tetragonal BaPtSe$_2$ [P4/mbm]
functional: hybrid DFT (HSE06)
computed E$_{gap}$: 1.55 eV

InSbTe3 [R3m]
functional: r2SCAN+rVV10
computed E$_{gap}$: 0.11 eV

PbHgSnTe3 [R3m]
functional: r2SCAN+rVV10
computed E$_{gap}$: 0.70 eV

trigonal LiYZnN$_2$ [P3m1]
functional: DFT (r2SCAN)
computed E$_{gap}$: 2.22 eV

tetragonal PbF$_4$ [I4/mmm]
functional: G0W0 with spin-orbit coupling
computed E$_{gap}$: 5.02 eV

beta-Nb2C [P-31m]
functional: DFT (r2SCAN)
computed E$_{gap}$: 0.00 eV
experimental value: NbC0.5 (alloy, orthorhombic): band gap 0 eV (a metal, no gap)

Cs2AuScI6 [P4/mmm]
functional: an optimally tuned hybrid with spin-orbit coupling
computed E$_{gap}$: 1.96 eV

CuPaCl6 [R-3]
functional: hybrid DFT (HSE06)
computed E$_{gap}$: 2.41 eV

NaNdTi2O6 [Pmn21]
functional: hybrid DFT (HSE06)
remark: 4f levels left out
computed E$_{gap}$: 3.86 eV

trigonal Tl$_2$CdAs$_2$Te$_5$ [P3m1]
functional: hybrid DFT (HSE06)
computed E$_{gap}$: 0.54 eV

CrSI [F-43m]
functional: hybrid DFT (HSE06)
computed E$_{gap}$: 1.68 eV

orthorhombic AuAsTe [Pca2$_1$]
functional: hybrid DFT (HSE06)
computed E$_{gap}$: 0.82 eV

cubic Ti$_4$CN$_3$ [Pm$\bar{3}$m]
functional: DFT (r2SCAN)
computed E$_{gap}$: 0.00 eV

hexagonal Ba$_2$IrPdI [P$\bar{6}$m2]
functional: r2SCAN+rVV10
computed E$_{gap}$: 0.00 eV

orthorhombic TlSnBrF$_2$ [Ima2]
functional: r2SCAN+rVV10
computed E$_{gap}$: 3.01 eV

tetragonal Tl$_2$MgBr$_4$ [I4/mmm]
functional: DD-r2SCANH with spin-orbit coupling
computed E$_{gap}$: 4.68 eV